Calculated properties

Crystal & Symmetry & Theory & Result \\
\hline
monoclinic Sr2Ag6GaAl & C2/m & DFT-r2SCAN & silver 4d occupation number per atom 9.8; Ag 4d-band center vs. E_F (occupied states) -5.12 eV; gallium 4s occupation number per atom 1.5; Ga 4s-band center vs. E_F (occupied states) -6.55 eV; gallium 4p occupation number per atom 3.1; Ga 4p-band center vs. E_F (occupied states) -2.21 eV \\
triclinic Na4WO5 & P-1 & DFT-r2SCAN & tungsten 5d occupation number per atom 3.1; centroid of the occupied W 5d PDOS (E_VBM = 0) -3.81 eV; oxygen 2p occupation number per atom 5.1; centroid of the occupied O 2p PDOS (E_VBM = 0) -1.78 eV \\
triclinic C13H9NO6 & P-1 & r2SCAN+rVV10 & nitrogen 2p occupation number per atom 1.9; centroid of the occupied N 2p PDOS (E_VBM = 0) -8.01 eV \\
10H-PbI2 & P3m1 & r2SCAN+rVV10 & lead 6s occupation number per atom 2.0; centroid of the occupied Pb 6s PDOS (E_VBM = 0) -6.91 eV; lead 6p occupation number per atom 1.6; iodine 5p occupation number per atom 5.3; centroid of the occupied I 5p PDOS (E_VBM = 0) -1.56 eV \\
AgAu2Al2 & P-1 & DFT-r2SCAN & silver 4d occupation number per atom 9.8; Ag 4d-band center vs. E_F (occupied states) -5.52 eV; gold 5d occupation number per atom 9.6; Au 5d-band center vs. E_F (occupied states) -5.67 eV; aluminum 3p occupation number per atom 2.5; Al 3p-band center vs. E_F (occupied states) -4.44 eV \\
triclinic Rb2YNp3O12 & P-1 & r2SCAN+U & neptunium 5f occupation number per atom 3.5; centroid of the occupied Np 5f PDOS (E_VBM = 0) -1.59 eV; oxygen 2p occupation number per atom 4.5; centroid of the occupied O 2p PDOS (E_VBM = 0) -2.14 eV \\
Sr2Ag2Sn3 & C2/m & DFT-r2SCAN & silver 4d occupation number per atom 9.8; Ag 4d-band center vs. E_F (occupied states) -5.03 eV; tin 5s occupation number per atom 1.7; Sn 5s-band center vs. E_F (occupied states) -7.05 eV; tin 5p occupation number per atom 3.2; Sn 5p-band center vs. E_F (occupied states) -2.34 eV \\
monoclinic TlPu(CO3)2 & C2/c & r2SCAN+U & thallium 6s occupation number per atom 1.9; centroid of the occupied Tl 6s PDOS (E_VBM = 0) -4.55 eV; thallium 6p occupation number per atom 0.4; centroid of the occupied Tl 6p PDOS (E_VBM = 0) -5.19 eV; plutonium 6d occupation number per atom 1.2; centroid of the occupied Pu 6d PDOS (E_VBM = 0) -6.36 eV \\